{"compound": "Mg₃VO₄", "space_group": "P2/c, monoclinic", "system": "start: r²SCAN", "method": "spin-polarised G₀W₀@r2SCAN (with PBEsol+U's spin-orbit coupling added)", "Eg (r²SCAN+G₀W₀+SOC) [eV]": 3.43, "splitting between majority- and minority-spin CBMs in r²SCAN-based G0W0 with spin-orbit interaction [eV]": 0.00, "onset of unoccupied d states measured from the conduction band bottom (G0W0+SOC, r2SCAN starting point) [eV]": 1.42}
{"compound": "Ni₅Pd₃O₁₂", "space_group": "R3, rhombohedral", "system": "start: r²SCAN", "method": "spin-polarised G₀W₀@r2SCAN (with r2SCAN+U's spin-orbit coupling added)", "Eg (r²SCAN+G₀W₀+SOC) [eV]": 1.57, "splitting between majority- and minority-spin CBMs in r²SCAN-based G0W0 with spin-orbit interaction [eV]": 0.08, "onset of unoccupied d states measured from the conduction band bottom (G0W0+SOC, r2SCAN starting point) [eV]": 0.00}
{"compound": "AlMoO₄", "space_group": "Cmmm, orthorhombic", "system": "start: r²SCAN", "method": "spin-polarised G₀W₀@r2SCAN (with r2SCAN+U's spin-orbit coupling added)", "Eg (r²SCAN+G₀W₀+SOC) [eV]": 1.41, "splitting between majority- and minority-spin CBMs in r²SCAN-based G0W0 with spin-orbit interaction [eV]": 0.00, "onset of unoccupied d states measured from the conduction band bottom (G0W0+SOC, r2SCAN starting point) [eV]": 0.00}
{"compound": "chalcopyrite CuFeS₂", "system": "start: r²SCAN", "method": "spin-polarised G₀W₀@r2SCAN (with r2SCAN+U's spin-orbit coupling added)", "Eg (r²SCAN+G₀W₀+SOC) [eV]": 0.86, "splitting between majority- and minority-spin CBMs in r²SCAN-based G0W0 with spin-orbit interaction [eV]": 0.00, "onset of unoccupied d states measured from the conduction band bottom (G0W0+SOC, r2SCAN starting point) [eV]": 0.00}